Computed values

| Compound | System | Functional | Remark | Result |
|---|---|---|---|---|
| bare W(110) | ordered monolayer of the thiol C12H23F3S (R-SH → RS* + ½ H2, R = 12,12,12-trifluorododecyl), 3.54 molecules per nm², 1 per cell | r²SCAN+rVV10 on rev-vdW-DF2 geometries | not checked against measurements | reaction energy per molecule (from the uncoated surface and the gas, negative if favourable) -3.62 eV; work function of the uncoated surface 5.02 eV |
| bare Ru(0001) | ordered monolayer of the thiol C12H10S (R-SH → RS* + ½ H2, R = biphenyl-4-yl), 3.17 molecules per nm², 1 per cell | rev-vdW-DF2 | not checked against measurements | reaction energy per molecule (from the uncoated surface and the gas, negative if favourable) -2.81 eV; reaction energy per area (from the uncoated surface and the gas, negative if favourable) -8.9 eV/nm²; work function of the uncoated surface 5.38 eV |
| bare Pt(111) | ordered monolayer of the thiol C18H38S (R-SH → RS* + ½ H2, R = octadecyl), 3.75 molecules per nm², 1 per cell | rev-vdW-DF2 | not checked against measurements | reaction energy per molecule (from the uncoated surface and the gas, negative if favourable) -3.10 eV; reaction energy per area (from the uncoated surface and the gas, negative if favourable) -11.6 eV/nm²; work function of the uncoated surface 5.97 eV |
| pristine anatase TiO2(101) | ordered monolayer of the carboxylic acid C13H26O2 (R-COOH → RCOO* + H*, R = dodecyl, H* on a surface anion), 5.17 molecules/nm², 2 per cell | optB88-vdW on rev-vdW-DF2 geometries | not checked against measurements | reaction energy per molecule (from the uncoated surface and the gas, negative if favourable) -2.65 eV |
| bare α-Al2O3(0001) slab | ordered monolayer of the alcohol C4H10O (R-OH → RO* + H*, R = butyl, H* on a surface anion), 3.41 molecules/nm², 2 per cell | optB88-vdW on rev-vdW-DF2 geometries | not checked against measurements; protons moved, so the layer isn't quite the equation's product; a surface atom has sunk, which raises the work function, and another form may be as low | reaction energy per molecule (from the uncoated surface and the gas, negative if favourable) -2.30 eV |
| bare TiN(100) | ordered monolayer of the thiol C4H10S (R-SH → RS* + ½ H2, R = butyl), 3.2 molecules per nm², 2 per cell | rev-vdW-DF2 | not checked against measurements | reaction energy per molecule (from the uncoated surface and the gas, negative if favourable) -1.47 eV; reaction energy per area (from the uncoated surface and the gas, negative if favourable) -4.7 eV/nm²; work function of the uncoated surface 3.18 eV |
| clean molybdenum (110) surface | ordered monolayer of the alkyne C8H6 (R-C≡CH → RCC* + ½ H2, R = phenyl), 3.58 molecules/nm², 1 per cell | optB88-vdW on rev-vdW-DF2 geometries | not checked against measurements | reaction energy per molecule (from the uncoated surface and the gas, negative if favourable) -3.69 eV |
| pristine Cu2O(111) | ordered monolayer of the carboxylic acid C12H22O2 (R-COOH → RCOO* + H*, R = undec-10-enyl, H* on a surface anion), 4.84 molecules/nm², 3 per cell | optB88-vdW on rev-vdW-DF2 geometries | not checked against measurements; a non-stoichiometric surface may be more stable; not every molecule is bonded to the surface; protons moved, so the layer isn't quite the equation's product; includes a rearrangement of the surface | reaction energy per molecule (from the uncoated surface and the gas, negative if favourable) -2.57 eV |
| clean cobalt (0001) surface | ordered monolayer of the phosphonic acid C12H27O3P (R-PO(OH)2 → RPO3H* + ½ H2, R = dodecyl), 3.17 molecules/nm², 1 per cell | rev-vdW-DF2 | not checked against measurements | reaction energy per molecule (from the uncoated surface and the gas, negative if favourable) -2.58 eV; reaction energy per area (from the uncoated surface and the gas, negative if favourable) -8.2 eV/nm²; work function of the uncoated surface 5.22 eV |
| bare rutile SnO2(110) | ordered monolayer of the phosphonic acid C18H39O3P (R-PO(OH)2 → RPO3H* + H*, R = octadecyl, H* on a surface anion), 2.33 molecules/nm², 1 per cell | BEEF-vdW on rev-vdW-DF2 geometries | not checked against measurements; sensitive to the slab's thickness; protons moved, so the layer isn't quite the equation's product | reaction energy per molecule (from the uncoated surface and the gas, negative if favourable) -4.23 eV |
| bare monoclinic HfO2(-111) | ordered monolayer of the thiol C11H25NS (R-SH → RS* + H*, R = 11-aminoundecyl, H* on a surface anion), 2.29 molecules per nm², 1 per cell | optB88-vdW on rev-vdW-DF2 geometries | not checked against measurements | reaction energy per molecule (from the uncoated surface and the gas, negative if favourable) -2.91 eV |
| clean copper (111) surface | ordered monolayer of the thiol C4H10S (R-SH → RS* + ½ H2, R = butyl), 4.55 molecules/nm², 1 per cell | rev-vdW-DF2 | not checked against measurements; without the metal adatoms that real thiolates bind | reaction energy per molecule (from the uncoated surface and the gas, negative if favourable) -1.37 eV; reaction energy per area (from the uncoated surface and the gas, negative if favourable) -6.3 eV/nm² |
| bare monoclinic WO3(001) | ordered monolayer of the carboxylic acid C3H6O2 (R-COOH → RCOO* + H*, R = ethyl, H* on a surface anion), 3.69 molecules per nm², 2 per cell | rev-vdW-DF2 | not checked against measurements; protons moved, so the layer isn't quite the equation's product | reaction energy per molecule (from the uncoated surface and the gas, negative if favourable) -1.39 eV; reaction energy per area (from the uncoated surface and the gas, negative if favourable) -5.1 eV/nm² |
| clean gold (111) surface | ordered monolayer of the thiol C8H18S (R-SH → RS* + ½ H2, R = octyl), 4.58 molecules/nm², 1 per cell | optB88-vdW on rev-vdW-DF2 geometries | not checked against measurements; without the metal adatoms that real thiolates bind; without the herringbone reconstruction | reaction energy per molecule (from the uncoated surface and the gas, negative if favourable) -1.40 eV |
| bare Ir(111) | ordered monolayer of the thiol C12H26S (R-SH → RS* + ½ H2, R = dodecyl), 3.93 molecules per nm², 1 per cell | rev-vdW-DF2 | not checked against measurements; a thicker slab probably binds a little more strongly | reaction energy per molecule (from the uncoated surface and the gas, negative if favourable) -2.73 eV; reaction energy per area (from the uncoated surface and the gas, negative if favourable) -10.7 eV/nm² |
| bare Ag(111) | ordered monolayer of the thiol C12H10S (R-SH → RS* + ½ H2, R = biphenyl-4-yl), 3.47 molecules per nm², 1 per cell | BEEF-vdW on rev-vdW-DF2 geometries | not checked against measurements; without the metal adatoms that real thiolates bind | reaction energy per molecule (from the uncoated surface and the gas, negative if favourable) -0.80 eV |